First-principles data

HfTa5Ru6 in Cmmm
functional: r2SCAN
mean imaginary part of the interband dielectric function from 800 to 2500 nm: 39

Cr5Pt3 in Cmmm
functional: r2SCAN
mean imaginary part of the interband dielectric function from 800 to 2500 nm: 37

SrCa2GaO in P4/mmm
functional: r2SCAN
mean imaginary part of the interband dielectric function from 800 to 2500 nm: 4.7

La2Rh3IrSi4 in P-4m2
functional: r2SCAN
mean imaginary part of the interband dielectric function from 800 to 2500 nm: 26